When Ga6Pd5 [Immm] is calculated with r²SCAN, the shortest Pd–Ga distance is 2.58 Å.

We ran r²SCAN on Co5Mg2P3 [Cmc2_1] and found that its shortest Co–P distance is 2.17 Å, its shortest Mg–P distance is 2.47 Å and its shortest Mg–Co distance is 2.61 Å.

When IrV9 [C2/m] is calculated with r²SCAN, the dNN(V–V) is 2.51 Å and the shortest V–Ir distance is 2.58 Å.

We ran r²SCAN on FePt [Pmma] and found that its shortest Fe–Pt distance is 2.67 Å.

When BaPd3Sn [Imma] is calculated with r²SCAN, the shortest Pd–Sn distance is 2.64 Å and the shortest Ba–Pd distance is 3.31 Å.

When Ba6InSn2 [Immm] is calculated with r²SCAN, the dNN(Sn–Sn) is 2.96 Å, the shortest Ba–Sn distance is 3.49 Å and the shortest Ba–In distance is 3.78 Å.

We ran r²SCAN on V10Si6C [P-31m] and found that its shortest V–C distance is 2.06 Å, its dNN(V–V) is 2.40 Å and its shortest V–Si distance is 2.46 Å.

When Ca4In3Zn [P4/mmm] is calculated with r²SCAN, the shortest Ca–Zn distance is 3.20 Å and the shortest Ca–In distance is 3.31 Å.

When Cu2HfGa [Fm-3m] is calculated with r²SCAN, the shortest Cu–Ga distance is 2.66 Å and the shortest Cu–Hf distance is 2.66 Å.

When V7W6 [R-3m] is calculated with r²SCAN, the dNN(V–V) is 2.43 Å, the dNN(W–W) is 2.49 Å and the shortest V–W distance is 2.75 Å.

When Cu12AuGa3 [P4/mmm] is calculated with r²SCAN, the shortest Cu–Ga distance is 2.55 Å, the dNN(Cu–Cu) is 2.56 Å and the shortest Cu–Au distance is 2.61 Å.

We ran r2SCAN+rVV10 on Cl7In3Te [Cm] and found that its shortest In–Cl distance is 2.54 Å and its shortest In–Te distance is 2.80 Å.